First-principles data

- aqueous cleavage of the B-N bond of B(OH)2-NHB(NH2)2 (a cluster model of boron nitride) by water (helped by H3PO4), explicit solvation by 3 further H2O, 1 mol dm⁻³ etchant, by an associative mechanism: ωB97M-V/SMD//B3LYP-D4 (remark: this method missed its lab check; in ωB97M-V/SMD it lies below a neighboring minimum, so is no barrier from that side) Gibbs free energy change from the isolated reactants to the second transition state (hydrogen transfer) at 25 °C 19.3 kJ/mol